With DFT-r2SCAN, we obtain for the monoclinic Mg2PtSi2 (20-1) surface (space group C2/m, no. 12) a surface energy of 1.04 J/m2.
With r²SCAN+rVV10, we obtain for monoclinic Y5CuTe4 (space group C2/m, no. 12) a volume of 28.0 Å^3/atom.
With DFT-r2SCAN, we obtain for orthorhombic SrPtGe2 (space group Immm, no. 71) an RMS Fermi velocity vF,rms of 5.19 10⁵ m/s, an a-axis plasma energy ħω_p of 4.45 eV, an ωp,b of 2.29 eV and an ωp,c of 3.10 eV.
Calculations on monoclinic BaP2 (space group P2_1/c, no. 14) with r²SCAN+rVV10 yield a density of 4.14 g/cm3, a formation energy ΔEcp relative to the most competing phases of -5 meV/atom and a cohesive energy per atom of 4.12 eV/atom.
With DFT-r2SCAN, we obtain for In2TeO6 (space group P321) an ε∞ of 4.01, a min ω_opt(Γ) of 101 cm⁻¹, a maximum phonon frequency ω_max at Γ (with NAC) of 769 cm⁻¹ and an average polar-mode frequency ⟨ω⟩ of 206 cm⁻¹.
With AMSET without the carriers' screening of phonons (r²SCAN's bands fitted to HSE06's, with spin-orbit coupling), we obtain for hexagonal Y3CuGeSe7 (space group P6_3, no. 173) an electron mobility at 900 K (AMSET) of 8 cm²/Vs, an AMSET power factor at 900 K and optimal electron doping of 5.2 μW/(cm K²), a S (AMSET, ne = 10¹⁹ cm⁻³, T = 900 K) of -411 μV/K, a zT_max (n-type, 900 K, assumed κ_lat) of 0.40, an electron drift mobility along the second-best axis at T = 900 K from AMSET of 5 cm²/Vs and an electron POP scattering rate at 900 K (undoped crystal) of 304.8 per ps.
With r²SCAN, for the best-conducting or the mean polarisation, we obtain for Ta2Ni9Cu (space group P4/mmm) (remark: above a zero of ε1 at 0.39 eV that is too damped to count) an energy of the first plasmon for the polarisation of highest conductivity or averaged over polarisations of 16.34 eV.
With DFT-r2SCAN, we obtain for the tetragonal Pr4SnTe3 (105) surface (space group I4/mmm, no. 139) a WF of 3.08 eV.
With r²SCAN with independent particles and HSE06's gap, we obtain for rock salt magnesium sulphide an Abbe value of 24.3, a difference in optical absorption threshold between polarizations of 0.00 eV, an IPA optical dielectric constant of 5.05, a maximum theoretical power conversion efficiency (PCE) of a solar absorber layer 500 nm thick of 0.0 % and an absorption coefficient at 589 nm of 0.00 per μm. Experimentally, it has an electronic permittivity of 5.1 (rock salt).
With r²SCAN+U, we obtain for orthorhombic CdPt3O6 (space group Cmmm, no. 65) a heat of formation of -0.93 eV/atom.
Calculations on tetragonal Mn4RuAl5 (space group P4/m, no. 83) with DFT-r2SCAN yield a G of 75 GPa and an E of 184 GPa.
Calculations on Ca2Ni3O8 (space group C2/m) with BSE on r²SCAN yield an oxygen K-edge XANES linear dichroic signal of 2.49 Mb and a BSE depth of the lowest-energy O K-edge XAS peak below the CBM of 0.9 eV.
Calculations on ZnBeO2 (space group I-42d) (temperature: 300, mass of: Be, mass: 24.3) with Boltzmann equation in r²SCAN, with Be's mass set to 24.3 yield a relative coherence contribution to the lattice thermal conductivity at room temperature (BTE, r2SCAN, one element's mass changed) of 1.00 %, a 4-phonon to total scattering rate ratio τ_4ph⁻¹/τ_tot⁻¹ for heat-carrying modes with one element's mass rescaled (phonon BTE, r2SCAN, 300 K) of 4.0 %, a Λ50 at room temperature (phonon BTE, r2SCAN, mass of one element changed) of 143.8 nm, a lattice thermal conductivity along the a axis at room temperature from the Boltzmann transport equation in r2SCAN with the atomic mass of one element changed of 27.94 W/m·K, a phonon thermal conductivity along the b axis at room temperature from r²SCAN Boltzmann transport calculations with the mass of one atomic species modified of 27.94 W/m·K and a c-axis lattice thermal conductivity at room temperature from the Boltzmann transport equation in r2SCAN with the atomic mass of one element altered of 22.03 W/m·K.
With strained cells' levels (r²SCAN, without spin-orbit coupling), we obtain for orthorhombic silicon monoselenide (space group Pnma, no. 62) a hole deformation potential of 5.0 eV.
With r²SCAN+rVV10, we obtain for orthorhombic MgPd2Si (space group Cmcm, no. 63) a compression modulus of 125 GPa.
With LDA against the same mixture relaxed again, we obtain for half-Heusler VRuSb (space group F-43m, no. 216) (compare: mixture) a formation energy with respect to competing phases (LDA) of 87 meV/atom.